formula; symmetry; functional; result
PbCdK₂O₄; No. 10; PBEsol; cell volume per atom 15.3 Å³/atom
Cd₃BeS₂Se₂; No. 160; RS-DDH; calculated energy band gap 2.01 eV
AlWTi; No. 107; PBEsol; "unit cell dimension a 3.277 Å; lattice parameter c 8.693 Å; density ρ 9.202 g/cc; average nearest-neighbor distance 2.698 Å"
Cd₃MgTe₃S; No. 8; r2SCAN+D3(BJ)-ATM; calculated minimum direct energy gap 1.535 eV